DFT results

DFT (r2SCAN) predicts that the point defect B_Si in β-carborundum (global-minimum configuration found for each charge state) (remark: not checked against measurements) has a lowest eigenvalue of the elastic dipole tensor in charge state 0 (positive for lattice expansion) of -8.0 eV, an intermediate eigenvalue of the elastic dipole tensor in charge state 0 (positive for lattice expansion) of -8.0 eV and a maximum eigenvalue of the elastic dipole tensor P_ij for q = 0 (positive = expansive) of -2.6 eV.
hybrid DFT (HSE06) gives the point defect Sb_N in aluminium nitride (global-minimum configuration found for each charge state) (remark: not checked against measurements) a lowest eigenvalue of the elastic dipole tensor in charge state 0 (positive for lattice expansion) of 29.8 eV, an intermediate eigenvalue of the elastic dipole tensor in charge state 0 (positive for lattice expansion) of 32.8 eV and a maximum eigenvalue of the elastic dipole tensor P_ij for q = 0 (positive = expansive) of 32.8 eV.